Calculated properties

Calculations on a surface Si atom (bonded to 3 Si, and to Si of the adsorbate; 0.2 Å below the adsorbate-free surface's top heavy atom) beside reacted SiMe3(NHSiMe3) (split into C3H9Si (on Si) and C3H10NSi (on Si)) on clean Si(100)-p(2×2) with buckled dimers (coverage 0.85 per nm²) with HSE06 ΔSCF on r2SCAN+rVV10 geometries (remark: its lab check passed, but had no case like this; other products may be lower) yield a core-level Si 2p3/2 binding energy (from the vacuum level of the adsorbate-free surface, calibrated to one measured line) of 104.20 eV and a core-level Si 2p3/2 binding-energy shift (relative to the substrate's own line) of -0.09 eV.
Calculations on a Si atom (in C3H7ClSi; bonded to C and Cl, and to O of the surface) of the adsorbed product of the step O-Si(nPr)Cl2* + H → O-Si(nPr)Cl* + HCl (earlier: Si(nPr)Cl3 binds at O-H and loses Cl as HCl) on silanol-terminated SiO$_2$ (α-cristobalite, (101) face) with 4.9 single ≡Si–OH sites per nm² (coverage 0.61 per nm²) with PBEsol ΔSCF on r2SCAN+rVV10 geometries (remark: its lab check passed, but had no case like this; the product may have lower forms) yield a core-level Si 2p3/2 binding energy (from the vacuum level of the adsorbate-free surface, calibrated to one measured line) of 107.58 eV and a core-level Si 2p3/2 binding-energy shift (relative to the substrate's own line) of -0.82 eV.
With RPBE ΔSCF on r2SCAN+rVV10 geometries, we obtain for a surface Si atom (bonded to 3 Co, and to N of the adsorbate; 0.1 Å above the adsorbate-free surface's top heavy atom) beside reacted SiH2(NEt2)2 (split into C8H21N2Si (on Co and Si) and H (on Co)) on clean CoSi$_2$(111) surface with Si–Co–Si trilayer termination (coverage 0.91 per nm²) (remark: its lab check passed, but had no case like this; other products may be lower) a core-level Si 2p3/2 binding energy (from the Fermi level, calibrated to one measured line) of 99.60 eV and a core-level Si 2p3/2 binding-energy shift (relative to the substrate's own line) of 0.10 eV.